Computed values

Within HSE06, the complex formed by a titanium dopant on a hafnium site and a hafnium vacancy in monoclinic HfO$_{2}$ (remark: some electrons of Ti_Hf–v_Hf(-5) may be the host's own; Ti_Hf–v_Hf(-5) may not be converged; Ti_Hf–v_Hf can rearrange into a lower defect; v_Hf(-4) may not be converged) is found to have an E$_{bind}$ (energy cost of separating the pair) for $\mathrm{Ti_{Hf}}^{-1}$ + $\mathrm{V_{Hf}}^{-4}$ -> ($\mathrm{Ti_{Hf}}$–$\mathrm{V_{Hf}}$)$^{-5}$ of -0.58 eV.
Within r2SCAN, a neutral O vacancy in La2Sn2O7 (Fd-3m) (site 48f at 0.42 0.12 0.12, O-rich) is found to have an energy of formation of 4.77 eV.
Interstitial Te in Sc3GaTe6 (Cmc21) (in the growth that favours it most) was studied in r2SCAN+rVV10 with HSE06 band edges (remark: further charges may be stable), where its defect formation energy ΔH$_{D}$,q (q = 0, E$_{F}$ = E$_{V}$) equals 1.68 eV and its defect formation energy ΔH$_{D}$,q (q = -2, E$_{F}$ = E$_{V}$) equals 3.82 eV.
Within r2SCAN, the (10-11) surface of Sc5Si3 (P63/mcm) (ending in half a plane of Sc over Si, Sc, ScSi, Sc, Si and 2 Sc) is found to have an E$_{surf}$ of 1.66 J m⁻².